Simulation summary

At the GGA-PBEsol level, tetragonal LaAu2Ag2(100) (I4/mmm) (film thickness 6.0 Å) shows a surface energy σ of 1.15 J/m2.
At the r²SCAN level, tetragonal Ca3Ag2Zn (P4/mmm) shows a density of states within about 0.2 eV of the Fermi energy of 0.726 states/eV per atom.
At the r²SCAN level, SrCaNi4F12 (C2/m) shows a volume of 13.2 Å^3/atom.
According to r²SCAN, Bi_Ge in hexagonal Mg4Ir2GeSi (P-6m2) (1 of 4 replaced) has a density of states within about 0.4 eV of the Fermi energy of 0.223 states/eV per atom.
At the HSE level, Pb_Sn in cubic CaLaAuSn (F-43m) (1 of 8 replaced) shows a calculated E_LUMO − E_HOMO of 0.000 eV.
At the r²SCAN+SOC level, tetragonal Ti2PtSi2(100) (P4/mbm) (film thickness 15.4 Å) shows a work function of 3.95 eV.
According to EV93, tetragonal Y2Ti2O5S2(101) (I4/mmm) (film thickness 7.4 Å) has an IP of 4.65 eV.
According to rev-vdW-DF2, La2Rh3AlSi4 (P-4m2) has a density of states within about 0.4 eV of the Fermi energy of 0.575 states/eV per atom.
According to r²SCAN, orthorhombic NbW3Mo2(001) (Imma) (film thickness 9.0 Å) has a surface energy σ of 3.17 J/m2.
According to PET-OMat-S (machine-learned potential), rhombohedral Hf2Se3 (R-3) has an E_f of -1.25 eV per atom.
At the GGA-PBEsol level, neutral V_Pt (site 2 of 4) in tetragonal HfPt9Sn2 (P4/mmm) (24-atom supercell, referenced to the pure elements) shows a formation energy of 0.68 eV.
At the HSE level, orthorhombic BaPdS2(110) (Cmcm) (film thickness 17.0 Å) shows a surface energy σ of 0.34 J/m2.
At the r²SCAN level, orthorhombic MnFe2PtNi4 (Amm2) shows an E_f of -0.19 eV per atom.
At the GGA-PBEsol level, Au substituting for Ir (4-fold site) in La3Ir4P4 (Immm) (1 in 12) shows a substitution energy of 1.48 eV.
According to GGA-PBEsol, a neutral Cu-on-Sc antisite in CaSc2Cu9 (C2/m) (36-atom cell) (remark: doubtful: the k-mesh, or the interpolation on it, may be too coarse) has a density of states within about 0.4 eV of the Fermi energy of 0.566 states/eV per atom.
According to LDA+U, Sc3InCr2O12 (Amm2) (remark: doubtful) has a hole effective mass (harmonic mean over directions) of 2.042 m_e.
According to r²SCAN, monoclinic HfZrMnSi2 (C2/m) has a volume of 16.0 Å^3/atom.
According to PET-OMat-S (machine-learned potential), tetragonal Sr4Mn3ReSi4 (I-42m) (remark: doubtful: the cell and its end members may not have kept one structure) has a ΔH_mix relative to SrMnSi (P4/nmm) and SrReSi (P4/nmm) of -17.42 meV/atom.
At the HSE level, Bi_Se in triclinic CdHgC4N4Se4 (P1) (1 of 8 replaced) shows a calculated largest eigenvalue gap in the neighborhood of the Fermi level of 1.764 eV, a calculated E_LUMO − E_HOMO of 1.764 eV, a net μ_spin per cell of 1 μB and a largest local magnetic moment (spin contribution) of 0.437 μB.
At the rev-vdW-DF2 level, Ga8Se3S5 (Cm) shows an E_f of -0.67 eV per atom.
According to BEEF-vdW, orthorhombic EuH2(001) (Pnma) (film thickness 3.5 Å) has a net magnetization of 2.33 Bohr magnetons per atom.
At the rVV10 level, As substituting for S (site 1 of 4) in Mo4S4Se3Te (P1) (1 in 8) (remark: doubtful: it relaxed to a cell whose proportions differ from the given one's by over 8%) shows a substitution energy of 1.59 eV.
At the HSE level, neutral V_S (4-fold site) in monoclinic Pb4S2SeTe (C2) (simulation box of 32 atoms) shows a mean radial shift ⟨Δr⟩ of the defect's first neighbours (negative if inward) of -0.134 angstrom and a maximum atomic displacement in the host lattice of 0.276 angstrom.
At the GGA-PBEsol level, monoclinic Pd3Ag2Sn(001) (P2/m) (film thickness 6.9 Å) shows a work function of 4.70 eV.
At the r²SCAN level, Ge4Si3C (Cm) shows a cell length a of 6.534 angstrom, a b lattice parameter of 3.772 angstrom, a cell parameter along the c axis of 12.51 angstrom, a crystal density of 4.231 g/cc, an average nearest-neighbor distance of 2.219 angstrom and a mean bond length at the Ge site for 4-fold coordination of 2.347 angstrom.
According to DFT-LDA, neutral Ga_As in orthorhombic Ba2GaAsP (Pmmn) (30-atom supercell, referenced to the pure elements) (remark: doubtful: it includes the strain energy of another functional's geometry) has a formation energy of 2.03 eV.
At the GGA-PBEsol level, monoclinic Y4Co2In3Ga (Cm) shows an E_f of -0.44 eV per atom.
According to HSE, hexagonal Ba2AgAuAs2(11-20) (P-6m2) (film thickness 9.1 Å) has a calculated bandgap of 0.93 eV.
At the GGA-PBEsol level, cubic Zr2TiAl(110) (Fm-3m) (film thickness 4.8 Å) shows a work function of 3.76 eV.
At the r²SCAN+rVV10 level, Cu substituting for Ti in tetragonal SrTiO3 (I4/mcm) (1 in 8) shows a substitution energy of 10.11 eV.
According to HISS, tetragonal ScFe4As2 (P4_2/mnm) has a density of states within about 0.4 eV of the Fermi energy of 0.240 states/eV per atom, a near-EF spin polarization of -54.01 % and a largest local magnetic moment (spin contribution) of 2.901 μB.
According to DFT-LDA, orthorhombic Ti3HfCN3 (Amm2) has a density of states within about 0.4 eV of the Fermi energy of 0.362 states/eV per atom.